DFT results

the KI(100)/AgYTe2(100) interface, fit 2 was studied in r2SCAN+rVV10, where its work of separation equals 0.138 J/m², its shortest distance across equals 3.73 Å and its interface dipole equals -0.0760 eV.
Within DFT (r2SCAN), Zn2Cr7SbSe2S6 (P-31m) is found to have a largest atomic moment of 3.51 μB, a magnetisation of 1.00 T, a size of the spin polarisation at Fermi level of 100 % and a lead of parallel spins over the best other order of 54 meV per magnetic atom.
Ti3SnN (Pm-3m, cubic) was studied in DFT (r2SCAN), where its energy of formation equals -0.98 eV per atom.
the NbIr3(100)/InN(10-10) interface was studied in r2SCAN+rVV10, where its shortest distance across equals 1.98 Å and its interface dipole equals 0.549 eV.